Simulation summary

compound; system; method; remark; out-of-plane electric field E_film (negative if opposed to the polarization P) [MV/cm]
shorted metal-ferroelectric-metal structure of Pca2_1 Hf0.5Zr0.5O2(111) with Ru(0001) as top and bottom electrodes; 6 cation planes thick, ordered alloy, hcp Ru strained to fit the film, abrupt single-domain model, polarization counted from cubic fluorite, with 1/2 O removed and 1/2 F added for each outermost cation at its top interface, polarized away from the top interface; LDA on r²SCAN+rVV10 geometries; not checked against measurements; 2.8
wurtzite Al0.67Sc0.33N(0001) thin-film capacitor with its top and bottom Al(111) electrodes shorted together; 8 cation planes thick, ordered alloy with zigzag chains of the rarer cation, fcc Al strained to fit the film, abrupt single-domain model, with 1 N added for each outermost cation at its top interface, polarized away from the top interface; LDA on r²SCAN+rVV10 geometries; "not checked against measurements; an electrode reconstructed"; -2.5
shorted metal-ferroelectric-metal structure of Pca2_1 Hf0.5Zr0.5O2(001) with W(110) as top and bottom electrodes; 8 cation planes thick, ordered alloy, bcc W strained to fit the film, abrupt single-domain model, polarization counted from cubic fluorite, with 1/6 O removed for each outermost cation at its top interface, polarized toward the top interface; TASK on r²SCAN+rVV10 geometries; not checked against measurements; 1.0
ferroelectric o-phase (Pca21) Hf0.5Zr0.5O2 (001) layer between two grounded N-terminated NbN (111) contacts; cation-ordered monodomain film of 8 cation layers, rocksalt NbN electrodes strained to the film lattice, sharp interfaces, P relative to cubic fluorite; TASK on r²SCAN+rVV10 geometries; "not checked against measurements; an electrode reconstructed"; 8.9
a shorted capacitor of tetragonal (P4mm) PbTiO3 (001) between VN(001) electrodes; 17 cation planes thick, ending in TiO2, rock-salt VN strained to fit the film, abrupt single-domain model; PBEsol on r²SCAN+rVV10 geometries; "not checked against measurements; the electrode is strained by up to 5.3%; sensitive to the k-mesh; carriers spilled into the film in r2SCAN+rVV10, so barriers and fields reflect a pinned band edge, not the interface"; -1.6
shorted metal-ferroelectric-metal structure of Pca2_1 Hf0.5Zr0.5O2(001) with V(110) as top and bottom electrodes; 8 cation layers, ordered cation arrangement, mismatch taken up by straining the bcc V, abrupt interfaces, no domain walls, P = 0 taken at cubic fluorite; PBEsol on r²SCAN+rVV10 geometries; not checked against measurements; -2.3
short-circuited MoSi2(001)/Hf0.5Zr0.5O2(001)/MoSi2(001) capacitor with a ferroelectric Pca2_1 film and Si-terminated electrodes; 8 cation planes thick, ordered alloy, tetragonal MoSi2 strained to fit the film, abrupt single-domain model, polarization counted from cubic fluorite; RPBE on r²SCAN+rVV10 geometries; not checked against measurements; 3.7
ferroelectric o-phase (Pca21) Hf0.5Zr0.5O2 (111) layer between two grounded N-terminated MoN (0001) contacts; t_FE = 6 cation layers, ordered alloy, MoN (NiAs type) strained to match the FE, single domain, abrupt electrode/FE interfaces, P = 0 for cubic fluorite; TASK on r²SCAN+rVV10 geometries; "not checked against measurements; the electrode is strained by up to 5.4%; an electrode reconstructed"; -2.2
tetragonal (P4mm) PbZr0.5Ti0.5O3(001) sandwiched between MoO2-terminated SrMoO3(001) electrodes under short-circuit conditions; 17 cation planes thick, ending in PbO, ordered alloy, cubic perovskite SrMoO3 strained to fit the film, abrupt single-domain model; r²SCAN+rVV10; "not checked against measurements; sensitive to spin; carriers spilled into the film in r2SCAN+rVV10, so barriers and fields reflect a pinned band edge, not the interface"; -3.7
a shorted capacitor of tetragonal (P4mm) BaTiO3 (001) between Au(001) electrodes; 16 cation planes thick, ending in TiO2 below and BaO above, fcc Au strained to fit the film, abrupt single-domain model, polarized toward the top interface; LDA on r²SCAN+rVV10 geometries; "not checked against measurements; sensitive to the k-mesh; a band edge is near the Fermi level in r2SCAN+rVV10, so carriers may spill into the film"; 0.4
a shorted capacitor of tetragonal (P4mm) KNbO3 (001) between Ag(001) electrodes; 16 cation planes thick, ending in NbO2 below and KO above, fcc Ag strained to fit the film, abrupt single-domain model, polarized toward the top interface, reached by spontaneous reversal from the opposite polarity; r²SCAN+rVV10; "not checked against measurements; sensitive to the k-mesh; carriers spilled into the film in r2SCAN+rVV10, so barriers and fields reflect a pinned band edge, not the interface"; 4.0
a shorted capacitor of polar (Pca21) Hf0.5Zr0.5O2 (001) between Mo(110) electrodes; 8 cation planes thick, ordered alloy, bcc Mo strained to fit the film, abrupt single-domain model, polarization counted from cubic fluorite, with Al in place of all the outermost cations and 1/2 O removed for each outermost cation at its top interface, polarized away from the top interface; r²SCAN+rVV10; not checked against measurements; -7.0
shorted HfO2 FeCAP (Pca21 phase, (001) orientation) with RuAl(110) on both sides; film: 8 cation layers, single domain, electrodes: CsCl-type RuAl strained to film, interfaces: abrupt, polarization reference: cubic fluorite; LDA on r²SCAN+rVV10 geometries; not checked against measurements; 2.4
shorted MIM structure with TiC(001) plates and a (001)-oriented P4mm BaTiO3 insulator; 16 cation planes thick, ending in TiO2 below and BaO above, rock-salt TiC strained to fit the film, abrupt single-domain model, polarized away from the top interface; r²SCAN+rVV10; "not checked against measurements; the electrode is strained by up to 8.2%; sensitive to the k-mesh; carriers spilled into the film in r2SCAN+rVV10, so barriers and fields reflect a pinned band edge, not the interface"; 0.1
tetragonal (P4mm) BaTiO3(001) sandwiched between SrO-terminated SrRuO3(001) electrodes under short-circuit conditions; 17-cation-layer film, TiO2 termination, biaxial epitaxial strain of -1%, SrRuO3 (cubic perovskite) strained to the film lattice, abrupt monodomain model; LDA on r²SCAN+rVV10 geometries; "not checked against measurements; sensitive to spin; a band edge is near the Fermi level in r2SCAN+rVV10, so carriers may spill into the film"; -2.7
wurtzite AlN(0001) thin film sandwiched between TiN(110) electrodes under short-circuit conditions; single-domain slab with 8 cation planes, TiN in the NaCl structure strained to fit it, atomically abrupt interfaces; PBEsol on r²SCAN+rVV10 geometries; "not checked against measurements; the electrode is strained by up to 6.0%"; -7.9